Computed values

DFT (LDA) gives AgBaPdSr (Amm2) an electronic density of states near the Fermi level (within about 0.2 eV) of 0.509 states/eV per atom and an average band velocity magnitude at EF of 4.884 10⁵ m/s.
DFT-r2SCAN predicts that BaLuP2Pd2 (P-3m1) (on the lattice of BaLaPd2P2) has an electronic density of states near the Fermi level (within about 0.2 eV) of 0.212 states/eV per atom, a direction-averaged Drude plasma frequency of 3.697 eV, an unscreened plasma energy in the basal plane of 4.519 eV, an unscreened plasma frequency along c of 0.394 eV, a (ρλ)_avg over directions of 27.37 10⁻¹⁶ Ω m² and a bulk resistivity × MFP, basal plane of 18.32 10⁻¹⁶ Ω m².